At the BEEF-vdW level, C2H2N6O4 (P2_1/c, monoclinic) (at 1.5 GPa) shows a calculated band gap of 3.0 eV. At the r2SCAN level, Ge3Si4C3 (R3m, rhombohedral) (+3% [11-20] uniaxial strain) shows a volume of 15 Å3/atom. At the LDA level, SrB2PbSe6 (R-3, rhombohedral) shows a DOS near EF (about ±0.2 eV) of 0.235 states/eV per atom. At the PET-OMat-S (machine-learned potential) level, SnSi7C2 (Cm) shows a ΔHf of 0.2 eV/atom.